DFT results

According to r²SCAN+rVV10, monoclinic Pt2CrO7 (P21, monoclinic) has a density of 6.95 g/cm³, an energy above competing phases of 121 meV/atom and a cohesive energy of 4.56 eV/atom. At the DFT-r2SCAN level, a (010) slab of sanmartinite (zinc tungstate) shows a surface energy of 0.47 J/m². According to DFT-r2SCAN, orthorhombic W3O5 (Cmcm, orthorhombic) has a volume of 11.7 Å³ per atom. According to DFT-r2SCAN, tetragonal Ti2Co3IrIn2 (P4/nmm, tetragonal) has a volume of 14.4 Å³ per atom. At the r²SCAN+U level, hulsite (Fe3O2(BO3)) shows a density of 4.75 g/cm³ and an energy above competing phases of -22 meV/atom. When Fe3O2(BO3) (paigeite, Pbam) is measured, the density is 4.7 g/cm³. At the DFT-r2SCAN level, monoclinic Ta3Ni2Ga (P2/m, monoclinic) shows a volume of 14.6 Å³ per atom. At the DFT-r2SCAN level, a (20-1) slab of monoclinic Li2Mn2GaTe5 (P21, monoclinic) shows a work function of 5.39 eV. According to r²SCAN+U, monoclinic Fe2V2O7 (C2/c, monoclinic) has a bulk modulus of 61 GPa. At the DFT-PBEsol level, a (100) slab of tetragonal Hf2Ni9Sn (P4/mmm, tetragonal) (spin-paired calculation) shows a surface energy of 2.48 J/m². At the r²SCAN+rVV10 level, monoclinic Ta2SiO7 (C2, monoclinic) shows a formation energy of -3.09 eV per atom. At the the learned potential PET-MAD, at its own relaxed structure and not DFT's level, SrSc2O4 (P21/m) shows a volume in a learned potential, at its own relaxed structure of 14.42 Å³ per atom, a formation energy in a learned potential, at its own relaxed structures of -3.623 eV per atom and an energy above rivals in a learned potential, at its own relaxed structures of 44 meV per atom. According to DFT-r2SCAN, cristobalite-type phosphorus oxynitride (I212121, orthorhombic) has a bulk modulus of 58 GPa. Experimentally, PON (cristobalite-type, I-42d) has a bulk modulus of 59.8 GPa (single crystal, 298 K, fourth-order Birch-Murnaghan fit to 55 GPa, single-crystal X-ray diffraction). At the r²SCAN+rVV10 level, triclinic CaBiO(PO4) (P-1, triclinic) shows a shear modulus of 31 GPa and a Young's modulus of 79 GPa. According to r²SCAN+rVV10, tetragonal Bi2ZrO5 (P42, tetragonal) has a density of 8.08 g/cm³, an energy above competing phases of 35 meV/atom and a cohesive energy of 5.40 eV/atom. According to r²SCAN+U+rVV10, monoclinic BiFe3O6 (Pc, monoclinic) has a formation energy of -1.59 eV per atom. At the DFT-r2SCAN level, rhombohedral Ba2ZnIrO6 (R-3m, rhombohedral) shows a formation energy of -1.99 eV per atom.